First-principles data

Q: What does r2SCAN meta-GGA give for HgO8RhS2 [P-1]?
A: The effective mass of electrons at an angle of 17° to the normal of the (100) plane is 3.3 m0, the electron effective mass along a direction 12° from [011] is 3.4 m0 and the electron effective mass m* along a direction tilted 22° from the reciprocal axis b* is 9.3 m0.

Q: What does r2SCAN meta-GGA give for copper(II) titanate [P-1]?
A: The electron effective mass along a direction 6° from [11−1] is 2.0 m0, the m_e* at 19° from c is 4.0 m0 and the electron effective mass along a direction 22° from [1−11] is 8.4 m0.

Task: estimate the r2SCAN meta-GGA result for calcium tellurite [P2_1].
Answer: effective mass of electrons along the crystallographic a axis 1.2 m0 and electron effective mass along [010] 1.9 m0

Q: What does r²SCAN+rVV10 give for C6H18MgN4O12S2 [P-1]?
A: The m_e* at 8° from c is 3.8 m0 and the effective mass of electrons at an angle of 12° to the normal of the (100) plane is 7.7 m0.

Task: estimate the r²SCAN+U result for Co2F5 [P-1].
Answer: electron mass 13° off the a-axis 7.8 m0, effective mass of electrons at an angle of 6° to the normal of the ab plane 19 m0 and electron effective mass at 12° from the b axis 35 m0

Task: estimate the r²SCAN+rVV10 result for Ba2Ca3SrTe6 [C2/m].
Answer: m_e* at 3° from c 0.35 m0, electron effective mass along [010] 0.36 m0 and effective mass of electrons at an angle of 3° to the normal of the (100) plane 0.43 m0

Q: What does r²SCAN+rVV10 give for CeRb2S4Sc [P2/m]?
A: The electron effective mass along [010] is 0.63 m0, the effective mass of electrons at an angle of 3° to the normal of the (100) plane is 0.79 m0 and the m_e* at 3° from c is 1.0 m0.

Task: estimate the r2SCAN meta-GGA result for Ag2BaMgO8V2 [P-3].
Answer: effective mass of conduction electrons within the a–b plane 8.2 m0 and conduction-band effective mass along c 10 m0